Simulation summary

With HSE06, we obtain for ordered CuIn0.5Al0.5S2 in I-4 a lattice thermal conductivity along the most conductive direction at 300 K from the Boltzmann transport equation with HSE06 of 6.03 W/(m K).